First-principles data

crystal & space group & case & functional & result \\
\hline
Ca4HfNb3N8 & R-3m & - & PBEsol & average DOS within approximately ±0.4 eV of the Fermi level 0.293 states/eV per atom; VRH shear modulus G 148.6 GPa; VRH Young's modulus 357.4 GPa; elastic stiffness constant C$_{11}$ 412.2 GPa; elastic stiffness constant C$_{12}$ 93.42 GPa; elastic stiffness constant C$_{13}$ 101.8 GPa \\
Co$_5$Al$_6$ & C2/m, No. 12 & Ga substituting for Al (12-fold site), 1 in 18 & r2SCAN & average DOS within approximately ±0.4 eV of the Fermi level 0.397 states/eV per atom \\